Simulation summary

With LDA, we obtain for TiZrPTe2 (R3m) a bulk modulus of 54 GPa.
With GGA-PBEsol, we obtain for ZrSiC2 (R3m, no. 160) a formation energy of 0.03 eV/atom.
With PET-OMat-S (machine-learned potential), we obtain for the (010) surface of Ti3Cr3S (Cm) (7.6 Å film) a surface energy of 1.51 J/m2.
With r²SCAN, we obtain for substitutional indium on the aluminum site (4-fold site) in Al2NP (R3m, no. 160) (1 in 14) (remark: doubtful: it includes the strain energy of another functional's geometry) a substitution energy of 2.30 eV.
With GGA-PBE, we obtain for a neutral silicon antisite on the magnesium site in ordered Mg2Sn0.5Si0.5O4 (F-43m, no. 216) (28-atom cell, from the pure elements) a formation energy of 3.94 eV.
With PBE+D3(BJ), we obtain for BAl2P2As(1 0 0) (Imm2, no. 44) (3.7 Å film) an ionization potential of 5.73 eV.
With SCAN, we obtain for the neutral cobalt vacancy in LiCoAs (P4/nmm, no. 129) (24-atom cell, from the pure elements) (remark: doubtful: it includes the strain energy of another functional's geometry) a formation energy of 0.89 eV.
With GGA-PBEsol, we obtain for substitutional gallium on the silicon site (site 1 of 2) in α-Si3N4 (P31c, no. 159) (1 in 12) (remark: doubtful) a net spin moment of the cell of 0.500 μB and a largest spin moment on one atom of 0.090 μB.